Computed values

compound & space group & method & remark & result \\
\hline
Li5NI2 & Immm, orthorhombic & DFT (r2SCAN) & - & electron effective mass m* 0.44 m_0 \\
RaPbSe2 & R-3m, rhombohedral & HISS & without LO-TO splitting & maximum zone-center phonon frequency (no LO-TO splitting) 144 cm-1 \\
BaMnSb & P4/nmm, tetragonal & optB88-vdW & not the ground state & total magnetic moment per atom 1.3 μB per atom \\
SrGa4 & I4/mmm & rev-vdW-DF2 & doubtful: it includes the strain energy of another functional's geometry & enthalpy of formation -0.4 eV per atom \\